Simulation summary

| crystal | symmetry | theory | remark | net magnetic moment [μB per atom] |
|---|---|---|---|---|
| Pd1 Te8 Ti4 | P-3m1, no. 164 | DFT-r2SCAN | the magnetic order is undecided | 0.00 |
| Li3 S1 Si1 | R-3m, no. 166 | DFT-r2SCAN | - | 0.00 |
| Au1 Ba4 K1 S4 | I4/mmm, no. 139 | DFT-r2SCAN | - | 0.00 |
| Ba2NiSn3 | P-62m | DFT-r2SCAN | - | 0.00 |
| C1 La1 N2 O2 Y1 | P21/c, no. 14 | r2SCAN+rVV10 | - | 0.00 |
| Ce3 O8 Zr1 | Pm-3m, no. 221 | DFT-r2SCAN | - | 0.00 |
| Co1 Si2 | P4/mmm, no. 123 | DFT-r2SCAN | the magnetic order is undecided | 0.00 |
| Cl8 In2 Mg3 | P63/mmc, no. 194 | r2SCAN+rVV10 | - | 0.00 |